Within HSE06, the (11-20) facet of manganese mercury selenide (MnHgSe<sub>2</sub>) in R-3m, no. 166 (10.0 Å film) (remark: doubtful: it includes the strain energy of another functional's geometry) is found to have a surface energy of 0.3 J/m2. YSI in Pmmn was studied in r²SCAN+D3(BJ), where its formation energy equals -2.3 eV/atom. Within r2SCAN, intermetallic CoNiPtCu<sub>4</sub> in C2/c, no. 15 (remark: doubtful: it includes the strain energy of another functional's geometry) is found to have a formation energy of 0.0 eV/atom. Within MACE-MPA-0 (machine-learned potential), KSrSb in P63/mmc (remark: without LO-TO splitting) is found to have a highest zone-center phonon frequency of 145 cm-1. Within HSE06, lanthanum iridium gallium germanide (LaIr<sub>2</sub>GaGe) in P4/nmm, no. 129 is found to have a density of states within about 0.2 eV of the Fermi level of 0.475 states/eV per atom. Within rMS-RPBEl, Li2TiTeO6 in R3 (remark: doubtful: it includes the strain energy of another functional's geometry) is found to have a formation energy of -1.9 eV/atom. Within r2SCAN, Fe substituting for Nb in LiNbO2 in P63/mmc (1 in 8) is found to have a lattice constant a of 2.896 Å, a lattice constant c of 10.38 Å, a mean distance from the doped site to its 6 nearest neighbours of 2.144 Å and a change in volume per atom of -0.812 %. Al<sub>W</sub> in orthorhombic tungsten diphosphide (1 in 12) was studied in PBEsol, where its density of states within about 0.4 eV of the Fermi level equals 0.220 states/eV per atom.